DFT results

r2SCAN on HSE06 geometries gives the boron-nitrogen pair (B_N–N_B) in h-boron nitride (space group P6_3/mmc) (at the measured lattice, charge -1, spin 1/2, about C1 symmetry, nucleus: B with 3 N at 1.44 to 1.48 Å, 4.03 Å from the atom with the most spin) (remark: this charge is never the stable one) an e²qQ/h for ¹¹B of 3.26 MHz and a site spin magnetisation (Voronoi-cell integration) of 0.053 electrons.

r2SCAN on HSE06 geometries gives the aluminum-boron pair (Al_Si–B_Si) in 3C-carborundum (space group F-43m) (3C polytype, charge -1, spin 1/2, about Cs symmetry, nucleus: B with 4 C at 1.69 to 1.86 Å, part of the defect, 1.69 Å from the atom with the most spin) an e²qQ/h for ¹¹B of 1.06 MHz and a site spin magnetisation (Voronoi-cell integration) of 0.004 electrons.